[r²SCAN+rVV10] α-cristobalite SiO2(101) with 4.9 single silanols per nm², band of the Hf-N stretch of N bonded to two C and Hf (mixed with the rock of CH3 bonded to N; symmetric N-C stretch of CH3 bonded to N; 2 modes per cell) at the reacting site after the step Zr-O-H* + Hf(NMe2)4 → Zr-O-Hf(NMe2)3* + HNMe2 (earlier: ZrCl4 binds at O-H and loses Cl as HCl, then H2O replaces the grafted group's Cl with OH, releasing HCl (three times)), 1.6 nm² cell (remark: such values missed their lab check in r2SCAN+rVV10; the product may have lower forms): min. harmonic freq. in the band = 526 cm⁻¹, upper end of the band's harmonic frequency range = 541 cm⁻¹
[r²SCAN+rVV10] otherwise H-passivated (110) surface of Si, band of the bend of SiH bonded to three Si (4 modes per cell) beside the reacting site before the step PH3(g) → PH2* + H* (at two bonded surface atoms (bare Si and bare Si)), 1.3 nm² cell: min. harmonic freq. in the band = 617 cm⁻¹, upper end of the band's harmonic frequency range = 636 cm⁻¹
[r²SCAN+rVV10] Ru(0001), with a quarter layer of O in hcp hollows (2×2), band of the antisymmetric deformation of CH3 bonded to Pt (mixed with the bend of CH bonded to two C and Pt; 6 modes per cell) at the reacting site after the step Pt(MeCp)Me3 → C9H15Pt* + H* (Pt(MeCp)Me3 dissociates at a C-H bond of the ring's methyl), 1.0 nm² cell (remark: such values missed their lab check in r2SCAN+rVV10; the product may have lower forms): min. harmonic freq. in the band = 1436 cm⁻¹, upper end of the band's harmonic frequency range = 1465 cm⁻¹